PbBi4Te7 [No. 164], neutral antisite tellurium on the bismuth sublattice (site 2 of 2), 36-atom cell by r2SCAN+D3(BJ) -> average outward relaxation of the first-neighbor shell around the defect -0.047 Å, displacement d_max of the most displaced host atom 0.067 Å
Be24HfMn [No. 12], neutral beryllium monovacancy (site 3 of 10), 26-atom cell by DFT (PBE) -> average outward relaxation of the first-neighbor shell around the defect 0.026 Å, displacement d_max of the most displaced host atom 0.125 Å
Sb2SeTe2 [No. 12], iodine on the tellurium site (6-fold site), 1 in 12 by PBE+D3 (remark: doubtful: it includes the strain energy of another functional's geometry) -> substitution energy -0.2 eV
(11-20)-oriented InAl2N3 surface [No. 156], 9.8 Å film by HSE06@PBE -> E_vac − E_VBM 6.0 eV
Ti2GeSi3 [No. 5] by DFT (PBEsol) -> a 4.818 Å, lattice constant b 8.274 Å, lattice parameter c 4.907 Å, crystal density 4.919 g/cm^3, mean NN distance 2.544 Å, lattice angle β of the conventional cell 119.3 deg
YNi2Si2 [I4/mmm], (100) surface, 3.9 Å film by PET-OMat-S (machine-learned potential) -> surface energy per unit area 1.7 J/m2
(100)-oriented CeFeSi surface [No. 129], 10.0 Å film by DFT (PBEsol) -> calculated bandgap energy 0.0 eV
(110)-oriented cubic K2SiF6 surface [No. 225], 8.6 Å film by PET-MAD-S 1.6 (machine-learned potential) -> surface energy per unit area 0.2 J/m2